underdense amorphous InGaZnO4 of density 4.75 g/cm³, Zn atom (neighbours O at 1.86, 1.88 and 2.02 Å; H at 1.65 Å; nearest metal Ga at 3.06 Å; 1.65 Å from the defect) at interstitial H (charge 0; as H on metal; nearest metals Zn at 1.6 Å, In at 2.1 Å, Zn at 3.2 Å, In at 3.5 Å and Ga at 3.6 Å) by HSE06 on r2SCAN geometries (remark: a learned potential made the glass; the structure isn't a minimum in HSE06; this form is never the stable one in HSE06) -> s-projected atomic spin population (PAW sphere) -0.020 electrons, p contribution to the atom's net spin in its projector augmented-wave (PAW) sphere 0.014 electrons, d spin density integrated over the atom's PAW sphere 0.099 electrons